First-principles data

compound & symmetry & case & functional & remark & result \\
\hline
BaZn$_{3}$V$_{2}$O$_{8}$(OH)$_{2}$ & R-3m & Al incorporated on the Zn sublattice (Al$_{\mathrm{Zn}}$), under the most favorable growth conditions for the defect & r²SCAN with HSE06 band edges & further charges may be stable; By its imaginary polar vibration the perfect crystal would distort at 0 K, and these numbers are for the undistorted form & formation energy with Fermi level at valence band top (charge 0) 1.02 eV \\
LaV$_{2}$O$_{6}$(IO$_{3}$) & Pbcm & interstitial O (O$_{\mathrm{i}}$), chemical potential limit: equilibrium with host decomposition phases & r²SCAN with HSE06 band edges & - & formation energy with Fermi level at valence band top (charge +1) -0.05 eV \\
brookite titanium dioxide & - & interstitial O (O$_{\mathrm{i}}$), under the most favorable growth conditions for the defect & r²SCAN with HSE06 band edges & further charges may be stable & formation energy with Fermi level at valence band top (charge +4) -0.85 eV; formation energy with Fermi level at valence band top (charge +3) -0.40 eV; formation energy with Fermi level at valence band top (charge +2) 0.55 eV \\
ordered In$_{0.25}$Ga$_{0.75}$N & P3m1 & Mg incorporated on the In sublattice (Mg$_{\mathrm{In}}$), chemical potential limit: equilibrium with host decomposition phases & r²SCAN with HSE06 band edges & further charges may be stable & formation energy with Fermi level at valence band top (charge 0) 1.06 eV \\
wurtzite zinc oxide & P6$_{3}$mc & interstitial Zn (Zn$_{\mathrm{i}}$), under the most favorable growth conditions for the defect & r²SCAN with HSE06 band edges & further charges may be stable & formation energy with Fermi level at valence band top (charge +1) 0.50 eV \\
Bi$_{4}$V$_{2}$O$_{11}$ & P-1 & Sn incorporated on the Bi sublattice (Sn$_{\mathrm{Bi}}$), 2i site at (0.26, 0.09, 0.35), under the growth conditions most favorable for the defect & r²SCAN with HSE06 band edges & further charges may be stable & formation energy with Fermi level at valence band top (charge +1) -0.81 eV \\
zirconium oxysulfide & P2$_{1}$3 & S antisite on the O site (S$_{\mathrm{O}}$), under the most favorable growth conditions for the defect & r²SCAN with HSE06 band edges & - & formation energy with Fermi level at valence band top (charge +3) 0.12 eV; formation energy with Fermi level at valence band top (charge +2) -0.09 eV \\
Zr3TiO8 & I-42m & Nb on Zr's site, site 4d at 0 0.5 0.25, in the growth that favours it most & r²SCAN with HSE06 band edges & further charges may be stable & formation energy with Fermi level at valence band top (charge +1) -3.49 eV; formation energy with Fermi level at valence band top (charge 0) 0.61 eV \\
ZnInGaO4 & R3m & W on Ga's site, in the growth that favours it most & r²SCAN with HSE06 band edges & further charges may be stable & formation energy with Fermi level at valence band top (charge +3) -5.69 eV; formation energy with Fermi level at valence band top (charge +2) -3.42 eV \\
ordered LiTa$_{0.75}$Nb$_{0.25}$O$_{3}$ & R3 & missing Nb atom (v$_{\mathrm{Nb}}$), under the most favorable growth conditions for the defect & r²SCAN with HSE06 band edges & - & formation energy with Fermi level at valence band top (charge 0) 6.92 eV; formation energy with Fermi level at valence band top (charge -1) 9.36 eV; formation energy with Fermi level at valence band top (charge -2) 12.09 eV \\
RbGaCr$_{2}$O$_{8}$ & C2/m & interstitial Ga (Ga$_{\mathrm{i}}$), chemical potential limit: equilibrium with host decomposition phases & r²SCAN with HSE06 band edges & - & formation energy with Fermi level at valence band top (charge +3) -1.79 eV; formation energy with Fermi level at valence band top (charge +2) -0.83 eV \\
HfO2 & Pca21 & Ca on Hf's site, in the growth that favours it most & r²SCAN with HSE06 band edges & further charges may be stable & formation energy with Fermi level at valence band top (charge 0) 3.82 eV; formation energy with Fermi level at valence band top (charge -1) 4.59 eV; formation energy with Fermi level at valence band top (charge -2) 5.71 eV \\
Ba$_{2}$Sc$_{2}$(B$_{2}$O$_{5}$)(BO$_{3}$)$_{2}$ & C2/c & Gd incorporated on the Sc sublattice (Gd$_{\mathrm{Sc}}$), Wyckoff 4a (0, 0, 0), at the chemical potential limit that most favors the defect & r²SCAN with HSE06 band edges & - & formation energy with Fermi level at valence band top (charge 0) 0.56 eV \\
Sc2TeSe2 & Immm & Mn on Sc's site, in the growth that favours it most & r²SCAN+rVV10 with HSE06 band edges & - & formation energy with Fermi level at valence band top (charge +1) 1.25 eV; formation energy with Fermi level at valence band top (charge 0) 0.99 eV; formation energy with Fermi level at valence band top (charge -1) 1.22 eV \\
Li$_{4}$SrP$_{2}$ & R-3m & interstitial Sr (Sr$_{\mathrm{i}}$), under the most favorable growth conditions for the defect & r²SCAN with HSE06 band edges & further charges may be stable & formation energy with Fermi level at valence band top (charge +2) -0.55 eV; formation energy with Fermi level at valence band top (charge +1) 0.99 eV; formation energy with Fermi level at valence band top (charge 0) 2.62 eV \\
KErO$_{2}$ & R-3m & Cl incorporated on the O sublattice (Cl$_{\mathrm{O}}$), under the most favorable growth conditions for the defect & r²SCAN with HSE06 band edges & further charges may be stable & formation energy with Fermi level at valence band top (charge +1) -1.24 eV \\